compound & case & method & remark & result \\
\hline
Si–Si bond breaking by F⁻ attack on Si(OH)₃-SiH₂SiH₃ in water (cluster model for Si) & associative pathway, 3 additional explicit waters, etchant concentration 1 mol/L & DLPNO-CCSD(T)/CBS//B3LYP-D4 plus ωB97M-V/SMD solvation & this method missed its lab check & relative Gibbs energy of the pre-reactive complex (25 °C, separated reactants as zero) 15.9 kJ/mol; Gibbs energy of activation Δ‡G for TS1 measured from the isolated reactants (formation of the Si-F bond, 25 °C) 47.8 kJ/mol; Gibbs energy change from the separated reactants to the first intermediate (adduct) at 25 °C 24.0 kJ/mol; G(TS2) − G(separated reactants) for the Si–Si bond-breaking step at 25 °C 43.6 kJ/mol; Gibbs free energy of the second intermediate (bond cleaved, new group on the central atom) relative to the separated reactants at 25 °C 14.5 kJ/mol; Gibbs free energy change at 25 °C from the isolated reactants to the third transition state (transfer of hydrogen) 23.9 kJ/mol \\
aqueous-phase oxidation by peroxyacetic acid of the Si-Si bond in silicon modeled as a SiF₃-SiH₂SiH₃ cluster & extra explicit H2O: 3, etchant: 1 mol/L, reaction type: multistep oxidation & ωB97M-V/C-PCM//B3LYP-D4 & this method missed its lab check & relative Gibbs energy of the pre-reactive complex (25 °C, separated reactants as zero) 29.2 kJ/mol; free energy of TS1 (Si–O formation with H transfer) relative to the isolated reactants at 25 °C 38.2 kJ/mol; Gibbs free energy of the intermediate (adduct) relative to the separated reactants at 25 °C 42.3 kJ/mol; ΔG of the second saddle point relative to separated reactants, 2 new Si-O bonds, Si-Si and O-O bond rupture, 25 °C 62.7 kJ/mol; G_rel of the product complex (25 °C, reference: infinitely separated reactants) -506.6 kJ/mol \\
the aqueous cleavage of the Ge-Si bond of GeH(SiH3)2-SiH3 (a cluster model of SiGe) by F⁻ with NH4⁺ & 3 further explicit waters, etchant at 1 mol/L, its parts already together, direct path with no adduct & ωB97M-V/C-PCM//B3LYP-D4 & this method missed its lab check & relative Gibbs energy of the pre-reactive complex (25 °C, separated reactants as zero) 39.7 kJ/mol; Gibbs energy of the first transition state relative to the separated reactants (Ge-F forms, Ge-O forms and Ge-Si breaks, 25 °C) 177.7 kJ/mol; Gibbs free energy change from the separated reactants to the bond-cleaved intermediate bearing a new group on the central atom at 25 °C 172.6 kJ/mol; relative free energy of the second transition structure (H transfer) at 25 °C, with the sum of the isolated reactants set to zero 170.6 kJ/mol; G_rel of the product complex (25 °C, reference: infinitely separated reactants) 53.1 kJ/mol \\
the aqueous cleavage of the Si-C bond of Si(OH)3-CH3 (a cluster model of a low-k organosilicate) by HF & 6 further explicit waters, etchant at 1 mol/L, associative path & ωB97M-V/SMD//B3LYP-D4 & this method missed its lab check & relative Gibbs energy of the pre-reactive complex (25 °C, separated reactants as zero) 19.4 kJ/mol; free energy of TS1 (Si–F formation with H transfer) relative to the isolated reactants at 25 °C 67.4 kJ/mol; Gibbs free energy of the intermediate (adduct) relative to the separated reactants at 25 °C 31.3 kJ/mol; Gibbs free energy change from the separate reactants to transition state 2 (Si–C bond rupture with 3 H transfers) at 25 °C 164.5 kJ/mol; G_rel of the product complex (25 °C, reference: infinitely separated reactants) -88.1 kJ/mol \\
the aqueous cleavage of the Ge-Si bond of Ge(SiH3)2(OH)-SiH3 (a cluster model of SiGe) by HF with H3O⁺ & 3 further explicit waters, etchant at 1 mol/L, its parts already together, direct path with no adduct & ωB97M-V/C-PCM//B3LYP-D4 & this method missed its lab check & relative Gibbs energy of the pre-reactive complex (25 °C, separated reactants as zero) 14.1 kJ/mol; free-energy barrier from the separated reactants at 25 °C for forming Ge–F and breaking Ge–Si with 2 H transfers 171.1 kJ/mol; G_rel of the product complex (25 °C, reference: infinitely separated reactants) -12.5 kJ/mol \\
reaction of HF with the aluminum silicate model compound Al(OH)₂(H₂O)-OSi(OH)₃ to break the Al–O bond under aqueous conditions & 3 added explicit waters, c(etchant) = 1 mol/L, via initial addition of the new group to the metal & ωB97M-V/C-PCM//B3LYP-D4 & this method missed its lab check; includes the metal's uptake of water; the metal may hold too few waters; forms with a further bridge, which can be much lower, were left out & relative Gibbs energy of the pre-reactive complex (25 °C, separated reactants as zero) -18.8 kJ/mol; relative free energy of the second transition structure (H transfer) at 25 °C, with the sum of the isolated reactants set to zero -24.5 kJ/mol \\
In–P bond cleavage in In(OH)₂(H₂O)-PH₂ (a cluster model of InP) by OH⁻ in aqueous solution & extra explicit H2O: 2, etchant: 1 mol/L, reaction type: hydrolysis & PBE0-D3(BJ)/SMD//B3LYP-D4 & this method missed its lab check; includes the metal's uptake of water; the metal may hold too few waters & relative Gibbs energy of the pre-reactive complex (25 °C, separated reactants as zero) -46.9 kJ/mol; relative Gibbs free energy of TS1 vs. separated reactants (In–P cleavage, 25 °C) 66.5 kJ/mol; Gibbs energy of the intermediate relative to the separated reactants, with the bond broken and no new group other than water on the metal, 25 °C 53.9 kJ/mol; relative free energy of the second transition structure (H transfer) at 25 °C, with the sum of the isolated reactants set to zero 57.7 kJ/mol; G_rel of the product complex (25 °C, reference: infinitely separated reactants) -0.7 kJ/mol \\
the aqueous cleavage of the Si-H bond of SiH(GeH3)2-H (a cluster model of SiGe) by F⁻ with NH4⁺ & 3 further explicit waters, etchant at 1 mol/L, its parts already together, associative path & r2SCAN-D4/SMD//B3LYP-D4 & this method missed its lab check & relative Gibbs energy of the pre-reactive complex (25 °C, separated reactants as zero) 28.1 kJ/mol; Gibbs energy of activation Δ‡G for TS1 measured from the isolated reactants (formation of the Si-F bond, 25 °C) 70.0 kJ/mol; Gibbs free energy of the intermediate (adduct) relative to the separated reactants at 25 °C 53.0 kJ/mol; ΔG‡ of TS2 (Si–H scission with H transfer, 25 °C) measured from the separated reactants 87.0 kJ/mol; G_rel of the product complex (25 °C, reference: infinitely separated reactants) -4.8 kJ/mol \\
Si–O bond cleavage in SiF₃-OSi(OH)₃ (a cluster model of SiO₂) by OH⁻ in aqueous solution & without additional explicit water molecules, etchant 1 mol L⁻¹, associative route & DLPNO-CCSD(T)/CBS//B3LYP-D4 plus ωB97M-V/SMD solvation & this method missed its lab check; with so few waters the separated reactants lie too high, so the etchant seems too reactive & relative Gibbs energy of the pre-reactive complex (25 °C, separated reactants as zero) -63.4 kJ/mol; free energy of TS1 (Si–O formation with H transfer) relative to the isolated reactants at 25 °C -54.2 kJ/mol; Gibbs free energy of the intermediate (adduct) relative to the separated reactants at 25 °C -128.5 kJ/mol; free energy of the second transition state (Si–O bond breaking and hydrogen transfer) with respect to the isolated reactants at 25 °C -43.6 kJ/mol; G_rel of the product complex (25 °C, reference: infinitely separated reactants) -90.6 kJ/mol \\
the aqueous oxidation of the Si-H bond of Si(OSiH3)3-H (a cluster model of silicon's native oxide) by Cl2 & 3 further explicit waters, etchant at 1 mol/L, one-step oxidation & r2SCAN-D4/SMD//B3LYP-D4 & this method missed its lab check & relative Gibbs energy of the pre-reactive complex (25 °C, separated reactants as zero) 36.3 kJ/mol; Gibbs energy of the transition state relative to the separated reactants (Si-O forms, H-Cl forms, Si-H breaks, Cl-Cl breaks and H transfer, 25 °C) 68.5 kJ/mol; G_rel of the product complex (25 °C, reference: infinitely separated reactants) -301.9 kJ/mol \\
aqueous cleavage of the Al-O bond of [AlF2(H2O)3-OH2]⁺ by water & H₂O/H₂O exchange in pure water, 3 explicit waters in addition to the reactants & r2SCAN-D4/SMD//B3LYP-D4 & this method missed its lab check & relative Gibbs energy of the pre-reactive complex (25 °C, separated reactants as zero) -19.5 kJ/mol \\
aqueous cleavage of the Si-O bond of Si(OH)3-OPO(OH)2 (a cluster model of phosphosilicate glass) by HF with HCl & microsolvated by 3 additional H2O, c(preassociated etchant) = 1 mol/L, associative path & ωB97M-V/SMD//B3LYP-D4 & this method missed its lab check & relative Gibbs energy of the pre-reactive complex (25 °C, separated reactants as zero) -11.6 kJ/mol; free energy of TS1 (Si–F formation with H transfer) relative to the isolated reactants at 25 °C 28.2 kJ/mol; Gibbs free energy of the intermediate (adduct) relative to the separated reactants at 25 °C -23.7 kJ/mol; free energy of the second transition state (Si–O bond breaking) relative to the isolated reactants at 25 °C -8.7 kJ/mol; G_rel of the product complex (25 °C, reference: infinitely separated reactants) -30.6 kJ/mol \\